Computed values

| Crystal | Space group | Case | Method | Remark | Overall energy of reaction per atom etched [eV] |
|---|---|---|---|---|---|
| amorphous AlOF model | - | reaction Al* + 3 F* + 2 Sn(acac)2(g) → Al vacancy + AlF(acac)2(g) + 2 SnF(acac)(g) at a top Al atom (originally bonded to 4 F and 2 O), restructured surface, 1.39 nm² supercell | HSE06-D3(BJ)//r²SCAN+rVV10 | r2SCAN+rVV10 missed its lab check on which materials etch; one site of one small amorphous model | 3.72 |
| InF3(01-12) | - | reaction In* + 3 F* + Ga(NMe2)3(g) → In vacancy + InF2(NMe2)(g) + GaF(NMe2)2(g) at a top In atom (originally bonded to 6 F), 1.17 nm² cell | rev-vdW-DF2//r²SCAN+rVV10 | r2SCAN+rVV10 missed its lab check on which materials etch | 3.91 |
| (10-14) NiCl2 | - | reaction Ni* + 2 Cl* + HBr(g) → Ni vacancy + NiClBr(g) + HCl(g) at a top Ni atom (originally bonded to 5 Cl), 1.44 nm^2 surface supercell | RPBE//r²SCAN+rVV10 | r2SCAN+rVV10 missed its lab check on which materials etch | 1.22 |
| five-coordinate site of ScF3(100) | - | reaction Sc* + 3 F* + 2 CO(g) → Sc vacancy + ScF3(CO)2(g) at a top Sc atom (originally bonded to 5 F), 1.62 nm^2 surface supercell | ωB97M-V//r²SCAN+rVV10 | not checked against measurements; the vacancy's form may be peculiar to r2SCAN+rVV10 | 4.44 |
| fluorinated β-Ga2O3(010), with 11.6 F per nm² | - | reaction Ga* + 3 F* + 3 HBr(g) → Ga vacancy + GaBr3(g) + 3 HF(g) at a top Ga atom (originally bonded to 3 F and 2 O), 1.37 nm² cell | RPBE//r²SCAN+rVV10 | r2SCAN+rVV10 missed its lab check on which materials etch; the surface is metastable, as it has a lower form | 0.70 |
| MgF2(110) | - | reaction Mg* + 2 F* + 2 HNMe2(g) → Mg vacancy + Mg(NMe2)2(g) + 2 HF(g) at a top Mg atom (originally bonded to 5 F), 1.58 nm² cell | RPBE//r²SCAN+rVV10 | r2SCAN+rVV10 missed its lab check on which materials etch | 7.26 |
| amorphous AlF3 model | - | reaction Al* + 3 F* + Ga(NMe2)3(g) → Al vacancy + AlF2(NMe2)(g) + GaF(NMe2)2(g) at a top Al atom (originally bonded to 5 F), 1.39 nm^2 surface supercell | RPBE//r²SCAN+rVV10 | r2SCAN+rVV10 missed its lab check on which materials etch; one site of one small amorphous model | 2.44 |
| β-ZrF4(100) | - | reaction Zr* + 4 F* + 2 Ga(NMe2)3(g) → Zr vacancy + ZrF2(NMe2)2(g) + 2 GaF(NMe2)2(g) at a top Zr atom (originally bonded to 6 F), 1.54 nm² cell | HSE06-D3(BJ)//r²SCAN+rVV10 | r2SCAN+rVV10 missed its lab check on which materials etch | 3.92 |
| bulk CoCl2 | R-3m | etch reaction CoCl2(s) + 2 PEt3(g) → CoCl2(PEt3)2(g) | RPBE//r²SCAN+rVV10 | only r2SCAN+rVV10 has a lab check's verdict; another spin state is close in energy | -1.26 |
| MgCl2 (bulk) | R-3m | etch reaction MgCl2(s) + 2 CH3CN(g) → MgCl2(CH3CN)2(g) | r²SCAN+rVV10 | - | 0.72 |
| amorphous HfF4 model | - | reaction Hf* + 4 F* + HCOOH(g) → Hf vacancy + HfF3(HCOO)(g) + HF(g) at a top Hf atom (originally bonded to 6 F), 1.39 nm^2 surface supercell | ωB97M-V//r²SCAN+rVV10 | r2SCAN+rVV10 missed its lab check on which materials etch; one site of one small amorphous model | 3.21 |
| fluorinated w-ZnO(10-10) (11.9 F/nm²) | - | reaction Zn* + 2 F* + 2 H2O(g) → Zn vacancy + Zn(OH)2(g) + 2 HF(g) at a top Zn atom (originally bonded to 4 F and 1 O), 1.34 nm^2 surface supercell | HSE06-D3(BJ)//r²SCAN+rVV10 | r2SCAN+rVV10 missed its lab check on which materials etch; the surface is metastable, as it has a lower form | 3.20 |
| (010) YF3 | - | reaction Y* + 3 F* + 3 C2H6(g) → Y vacancy + Y(C2H5)3(g) + 3 HF(g) at a top Y atom (originally bonded to 8 F), 1.66 nm^2 surface supercell | ωB97M-V//r²SCAN+rVV10 | r2SCAN+rVV10 missed its lab check on which materials etch | 14.85 |
| fluorinated monoclinic ZrO2(-111), with 18.0 F per nm² | - | reaction Zr* + 4 F* + 3 HNMe2(g) → Zr vacancy + ZrF(NMe2)3(g) + 3 HF(g) at a top Zr atom (originally bonded to already come out onto the surface, 6.4 Å from its site, and has 6 F), in a rebuilt form of the surface, 1.33 nm² cell | ωB97M-V//r²SCAN+rVV10 | r2SCAN+rVV10 missed its lab check on which materials etch; the surface has many rebuilt forms, and lower ones may exist; the surface is metastable, as it has a lower form | 6.11 |
| fluorinated Y2O3(111) surface of the bixbyite phase at a F coverage of 3.1 nm⁻² | - | reaction Y* + 3 F* + Al(CH3)3(g) → Y vacancy + YF2(CH3)(g) + AlF(CH3)2(g) at a top Y atom (originally bonded to 3 O and 3 F), 1.94 nm^2 surface supercell | HSE06-D3(BJ)//r²SCAN+rVV10 | r2SCAN+rVV10 missed its lab check on which materials etch | 9.13 |
| clean (0001) face of hexagonal-phase La2O3 | - | reaction La* + 3 HCl(g) + 2 PMe3(g) → La vacancy holding 3 H + LaCl3(PMe3)2(g) at a top La atom (originally bonded to 6 O), 1.20 nm^2 surface supercell | RPBE//r²SCAN+rVV10 | not checked against measurements; the last uptake includes an O atom's return to its site | -3.09 |